DFT results

TiWB₂ (space group Pmma, no. 51) was studied in r2SCAN, where its calculated energy gap equals 0.00 eV.
Within optB86b-vdW, Ge₂As₂Te₅ (space group P3̄m1, no. 164) is found to have a volume of 27.5 Å³ per atom.
K₇AuC₅₈ (space group P2/m, no. 10) (wavelength: 633, thickness: 10) was studied in r2SCAN, where its lowest plasma energy ħω_p over all polarisations equals 1.03 eV, its second-highest principal plasma energy divided by the highest equals 0.88, its transparency bandwidth above the lowest plasmon energy equals 0.41 eV, its 633 nm reflectivity equals 29 %, its quasi-static Q_LSPR (−ε1/ε2) at 633 nm equals 0.00 and its lightness in CIE L*a*b* colour space equals 37.
Within r2SCAN, BaBiCuS₃ (space group Cmcm, no. 63) is found to have a volume of 24.1 Å³ per atom.
Ba₃Mg₄Cu₁₁ (space group P3̄m1, no. 164) was studied in r2SCAN, where its volume equals 23.5 Å³ per atom.
Within r2SCAN+rVV10, SrI₂ (space group Fm3̄m, no. 225) is found to have a lowest optical phonon frequency ω_opt(Γ) of 88 cm^-1, a highest phonon frequency at Γ with the non-analytical term correction of 138 cm^-1 and a lowest principal value of static εr of 8.59.
PbO (space group Pnma) was studied in r2SCAN+rVV10, where its crystal density equals 9.87 g cm⁻³ and its atomisation energy per atom equals 4.21 eV per atom. In experiments on PbO (litharge, tetragonal, P4/nmm), the density is 9.14 g/cm³ (specific gravity). In experiments on PbO (red, P4/nmm), the cohesive energy is 3.4214 eV per atom (0 K).
KAgO (space group I4/mmm, no. 139) was studied in the Bethe-Salpeter equation (on r2SCAN's bands), where its Bethe-Salpeter binding energy Eb of the first singlet exciton equals 0.790 eV, its energy offset ΔE of the lowest optically bright exciton from the lowest singlet state equals 331 meV, its total oscillator strength per unit volume of the lowest-energy bright exciton equals 0.43 per nm³, its f_osc (first bright exciton, optimal polarization) equals 0.6 per nm³ and its exciton singlet–triplet splitting equals 231.7 meV.
CaCd₂Ge₂ (space group I4/mmm, no. 139) was studied in r2SCAN, where its net magnetic moment μ equals 0.00 μB per atom.
Sr₃Ru(CN)₄ (space group P1, no. 1) was studied in r2SCAN+rVV10, where its static dielectric constant κ equals 16.4.
Within PBEsol, LaNiP (space group P6₃/mmc, no. 194) is found to have a phonon-limited electrical resistivity at 300 K in the lowest-resistivity direction of 27.12 μΩ·cm, a resistivity anisotropy ρ_max/ρ_min of 2.68, a Ziman resistivity ρe-ph at T = 77 K of 5.08 μΩ·cm, a temperature coefficient of the phonon-limited resistivity at 300 K of 0.37 % per K, a τ_Drude(300 K) of 18.9 fs and a DFT-PBEsol intraband plasma frequency of 2.75 eV.
Within r2SCAN, NaVO3 (space group P21/m) is found to have a crystal density of 2.80 g cm⁻³, an energy relative to competing phases of 18 meV/atom and an atomisation energy per atom of 5.34 eV per atom. Experimentally, NaVO3 (β, metamunirite, Pnma) has a density of 2.92 g/cm³ (calculated from unit cell, X-ray).